Simulation summary

rhombohedral GeSb2Te4 [R-3m], Sn incorporated on the Sb sublattice, 1/8 substitution by AM05 → density of states within about 0.4 eV of the Fermi level 0.412 states/eV per atom
orthorhombic GaAlSbAs [I212121] by PBEsol → density 4.739 g/cm³, mean distance to the nearest neighbour 2.513 Å, lattice constant a 5.910 Å, lattice constant b 5.914 Å, lattice constant c 11.77 Å, mean distance from Sb to its 4 nearest neighbours 2.646 Å
monoclinic MgCdZn2O4 [Pm] by PBE → bulk modulus 114 GPa
2H-AgGaO2 [P63/mmc], neutral Ga interstitial, 32-atom cell, from the pure elements by PBE → defect formation energy 2.41 eV
Zr2InC MAX phase, (11-20)-oriented surface, 6.7 Å thick film by LDA (remark: doubtful: it includes the strain energy of another functional's geometry) → surface energy 2.23 J/m²
trigonal H2Cd2O2BrCl [P3m1], (11-20)-oriented surface, 3.7 Å thick film by HSE06 → electron affinity 3.54 eV
rhombohedral ScTe2Sb3Se [R3m], (11-20)-oriented surface, 10.4 Å thick film by PBE → work function 4.13 eV
trigonal Pt2Al3 [P-3m1], neutral O at an interstitial site, (0001) biaxial strain ε = -0.8%, 30-atom cell, Al-rich limit by r2SCAN (remark: doubtful: it includes the strain energy of another functional's geometry) → defect formation energy -0.82 eV